DFT results

Within r2SCAN+rVV10, rhombohedral Se2Zr (space group R-3m, No. 166) (evaluated at temperature T = 600 K) is found to have a median free path of the heat carriers of 33 nm, a v_median of heat-carrying phonons of 2.8 km s⁻¹ and a median phonon lifetime (heat-carrying modes) of 9.5 ps.

Within DFT (r2SCAN), monoclinic CuLaSe2 (space group P21/c, No. 14) (evaluated at temperature T = 300 K) is found to have a median free path of the heat carriers of 22 nm, a v_median of heat-carrying phonons of 2.1 km s⁻¹ and a median phonon lifetime (heat-carrying modes) of 10 ps.

Within DFT (r2SCAN), hexagonal FLaTe (space group P63/mmc, No. 194) (evaluated at temperature T = 600 K) is found to have a median free path of the heat carriers of 9.1 nm, a v_median of heat-carrying phonons of 2.1 km s⁻¹ and a median phonon lifetime (heat-carrying modes) of 5.0 ps.

Within DFT (r2SCAN), Ba2CaIrO6 (space group Fm-3m) (at 300 K) is found to have a median free path of the heat carriers of 6.3 nm, a v_median of heat-carrying phonons of 2.5 km s⁻¹ and a median phonon lifetime (heat-carrying modes) of 3.9 ps.

Within DFT (r2SCAN), monoclinic GeLa2S5 (space group P21/c, No. 14) (evaluated at temperature T = 300 K) is found to have a median free path of the heat carriers of 37 nm, a v_median of heat-carrying phonons of 2.4 km s⁻¹ and a median phonon lifetime (heat-carrying modes) of 12 ps.

rhombohedral AsKNiO4 (space group R-3, No. 148) (evaluated at temperature T = 600 K) was studied in r2SCAN+U, where its median free path of the heat carriers equals 26 nm, its v_median of heat-carrying phonons equals 2.9 km s⁻¹ and its median phonon lifetime (heat-carrying modes) equals 7.9 ps.

Within r2SCAN+rVV10, Ba2InAlSe5 (space group Cmc21) (at 300 K) is found to have a median free path of the heat carriers of 8.9 nm, a v_median of heat-carrying phonons of 1.6 km s⁻¹ and a median phonon lifetime (heat-carrying modes) of 5.3 ps.

ZnTe (space group F-43m) (at 300 K) was studied in r2SCAN+rVV10, where its median free path of the heat carriers equals 470 nm, its v_median of heat-carrying phonons equals 2.1 km s⁻¹ and its median phonon lifetime (heat-carrying modes) equals 250 ps.

Within DFT (r2SCAN), monazite-type AsLaO4 (space group P21/c, No. 14) (evaluated at temperature T = 300 K) is found to have a median free path of the heat carriers of 14 nm, a v_median of heat-carrying phonons of 2.4 km s⁻¹ and a median phonon lifetime (heat-carrying modes) of 5.3 ps.

Within DFT (r2SCAN), MoSi2-type PdTi2 (space group I4/mmm, No. 139) (evaluated at temperature T = 300 K) is found to have a median free path of the heat carriers of 54 nm, a v_median of heat-carrying phonons of 2.9 km s⁻¹ and a median phonon lifetime (heat-carrying modes) of 17 ps.

Within r2SCAN+U, rhombohedral AlFeIn2O6 (space group R3, No. 146) (evaluated at temperature T = 600 K) is found to have a median free path of the heat carriers of 37 nm, a v_median of heat-carrying phonons of 3.7 km s⁻¹ and a median phonon lifetime (heat-carrying modes) of 9.6 ps.

Within r2SCAN+U, monoclinic CrGa2MoO6 (space group C2/c, No. 15) (evaluated at temperature T = 600 K) is found to have a median free path of the heat carriers of 71 nm, a v_median of heat-carrying phonons of 3.4 km s⁻¹ and a median phonon lifetime (heat-carrying modes) of 17 ps.

triclinic MoNd2O10Se2 (space group P-1, No. 2) (evaluated at temperature T = 300 K) was studied in DFT (r2SCAN), where its median free path of the heat carriers equals 28 nm, its v_median of heat-carrying phonons equals 2.4 km s⁻¹ and its median phonon lifetime (heat-carrying modes) equals 11 ps.

cubic Ba2O6PtTi (space group Fm-3m, No. 225) (evaluated at temperature T = 300 K) was studied in DFT (r2SCAN), where its median free path of the heat carriers equals 46 nm, its v_median of heat-carrying phonons equals 3.2 km s⁻¹ and its median phonon lifetime (heat-carrying modes) equals 11 ps.

orthorhombic AgBaScTe3 (space group Cmcm, No. 63) (evaluated at temperature T = 300 K) was studied in r2SCAN+rVV10, where its median free path of the heat carriers equals 18 nm, its v_median of heat-carrying phonons equals 1.6 km s⁻¹ and its median phonon lifetime (heat-carrying modes) equals 11 ps.

Within DFT (r2SCAN), Zn3WN4 (space group Pmn21) (at 300 K) is found to have a median free path of the heat carriers of 210 nm, a v_median of heat-carrying phonons of 2.8 km s⁻¹ and a median phonon lifetime (heat-carrying modes) of 59 ps.